Computed values

With PBEsol, we obtain for the Pd8CuSi2(0 0 1) surface (space group Immm, no. 71) (17.1 Å thick film) a surface formation energy of 1.76 J/m^2.

Calculations on the Sr3ZnIn(0 0 1) surface (space group Cmcm, no. 63) (11.3 Å thick film) with TM yield an electron work function of 2.91 eV.

With PET-OMat-S (machine-learned potential), we obtain for a neutral vacant Ga site (VGa) (site 3 of 4) in Ga4Al2N5P (space group Cm, no. 8) (36-atom simulation cell, with respect to the elemental phases) an E_form of 4.16 eV.

With HSE06+D3, we obtain for LaFI2 (space group P63/mmc, no. 194) a calculated minimum vertical band gap of 3.762 eV.

Calculations on Au6Sn2Bi (space group C2/c) with r2SCAN+D3(BJ) (remark: doubtful: it includes the strain energy of another functional's geometry) yield a formation enthalpy of 0.01 eV/atom.

With r²SCAN, we obtain for Rh on the Al site (RhAl) in chalcopyrite silver aluminum telluride (site fraction 1/8) an energy of substitution of 2.27 eV.

With PBEsol, we obtain for TaTcIrAl (space group F-43m, no. 216) a Poisson's ratio (Hill) of 0.280, a polycrystalline longitudinal elastic wave velocity v_l of 5.653 km s⁻¹, a transverse wave speed c_T in a polycrystalline solid of 3.127 km s⁻¹ and a θ_D from elastic constants of 423.3 K.

Calculations on the MoPt5Cu4(1 1 0) surface (space group P4/mmm, no. 123) (7.8 Å thick film) with PET-OMAD-S (machine-learned potential) yield a surface formation energy of 2.18 J/m^2.

With PET-OMat-S (machine-learned potential), we obtain for La3GeN (space group P4/mbm, no. 127) a wavenumber of the lowest-lying optical phonon at the Brillouin zone centre (negative if imaginary) of 46.38 cm⁻¹.

With rev-vdW-DF2, we obtain for the HfTaSi(1 0 0) surface (space group P4/nmm, no. 129) (11.3 Å thick film) a density of states N(E) averaged over approximately E_F ± 0.2 eV of 0.724 states/eV per atom.

With HSE06, we obtain for Ti2Ni2Al (space group P4/mbm, no. 127) (remark: doubtful: it includes the strain energy of another functional's geometry) a formation enthalpy of -0.52 eV/atom.

With HSE06, we obtain for a neutral vacant La site (VLa) in LaYSc2O6 (space group Pmn21, no. 31) (40-site supercell) a mean radial displacement of the defect's first coordination shell (positive outward) of 0.175 Å and a maximum atomic displacement in the host lattice of 0.240 Å.

With HSE06, we obtain for a neutral Sc vacancy (site 4 of 4) in Sc4In2AlN7 (space group Cm) (42-atom cell) a calculated widest gap in the density of states around E_F of 2.367 eV and a calculated occupied-unoccupied gap of 0.000 eV.

With HSE06, we obtain for the (11-20) surface of Gd2CCl (space group R-3m) (3.6 Å film) (remark: doubtful: it includes the strain energy of another functional's geometry) a surface formation energy of 0.95 J/m^2.

With r2SCAN+D3(BJ)-ATM, we obtain for the Ti6CO2(0 0 1) surface (space group Pnnm, no. 58) (8.9 Å thick film) (remark: doubtful: it includes the strain energy of another functional's geometry) a surface formation energy of 2.32 J/m^2.

Calculations on a neutral vacant Pb site (VPb) (next to 1 S, 2 Se and 3 Te) in Pb4SSeTe2 (space group P2/m, no. 10) (32-site supercell) with r²SCAN yield a mean radial displacement of the defect's first coordination shell (positive outward) of 0.060 Å and a maximum atomic displacement in the host lattice of 0.178 Å.